DFT results

Compound	Symmetry	Functional	Theoretical electronic band gap [eV]
trigonal CdSb4Se7	P-3m1	r2SCAN+rVV10	0.24